Calculations on K3Ca2SbO6 (No. 70) (-3.6% uniaxial strain along [010]) with DFT-PBEsol yield a strain energy per atom of 8.750 meV per atom and a uniaxial stress σ (positive in tension) of -5.341 GPa.

With DFT-r2SCAN, we obtain for Cu2CdSnO4 (P-3m1) (+1.6% biaxial strain in the (11-20) plane) a strain energy per atom of 4.449 meV per atom and an average in-plane normal stress (+ tensile, − compressive) of 3.166 GPa.

Calculations on SnGe (No. 119) (+3.6% uniaxial strain along [110]) with DFT-PBE (remark: doubtful) yield a strain energy per atom of 8.921 meV per atom.

With DFT (LDA), we obtain for ZnTe (zinc telluride) (No. 186) (-2% biaxial strain in the (0001) plane) a strain energy per atom of 7.315 meV per atom and an average in-plane normal stress (+ tensile, − compressive) of -2.145 GPa.

Calculations on an isolated sheet of WMoS4 (-0.75% uniaxial strain along a shortest lattice vector) with Stillinger-Weber (force field) yield a strain energy per atom of 0.546 meV per atom and a 2D uniaxial stress σ (positive in tension) of -0.832 N/m.

Calculations on SrCaAsI (No. 25) (-0.5% biaxial strain in the (001) plane) with PET-OMat-S+D3(BJ) (machine-learned potential) yield a strain energy per atom of 0.100 meV per atom and an average in-plane normal stress (+ tensile, − compressive) of -0.073 GPa.

Calculations on an isolated sheet of TiMo3S6Se2 (+3% biaxial strain in its plane) with PET-OMat-S (machine-learned potential) yield a strain energy per atom of 20.29 meV per atom and an avg. in-plane σ2D (tension > 0) of 3.366 N/m.

With CHGNet 0.3.0 (machine-learned potential), we obtain for CoNiO2 (P2/m) (-3% biaxial strain in the (010) plane, other dimensions held) (remark: doubtful) a strain energy per atom of 15.62 meV per atom and an average in-plane normal stress (+ tensile, − compressive) of -9.550 GPa.

With DFT-PBEsol, we obtain for YSc5GaN7 (Cm) (+0.8% biaxial strain in the (001) plane) a strain energy per atom of 1.775 meV per atom and an average in-plane normal stress (+ tensile, − compressive) of 3.243 GPa.

With rigid-ion Morse (force field), we obtain for Mg5Zn2O7 (No. 12) (-1.5% biaxial strain in the (100) plane) a strain energy per atom of 4.850 meV per atom and an average in-plane normal stress (+ tensile, − compressive) of -5.642 GPa.

Calculations on cubic rubidium hexabromostannate(IV) (+1.5% biaxial strain in the (110) plane) with DFT-PBEsol yield a strain energy per atom of 1.002 meV per atom and an average in-plane normal stress (+ tensile, − compressive) of 0.349 GPa.

Calculations on Ti2CN (No. 166) (+2.4% uniaxial strain along [1-100], other dimensions held) with PET-OMat-S (machine-learned potential) yield a strain energy per atom of 8.221 meV per atom and a uniaxial stress σ (positive in tension) of 10.95 GPa.